Simulation summary

NO on α-cristobalite SiO2(101) with 2.4 trimethylsiloxy and 2.4 OH groups per nm², adsorbed without dissociation, 0.61/nm² | HSE06-D3//r2SCAN+rVV10 (remark: not checked against measurements; one of several forms of this termination; at best metastable, as a reacted form is lower in r2SCAN+rVV10) | ΔE_ads (negative means binding) -0.23 eV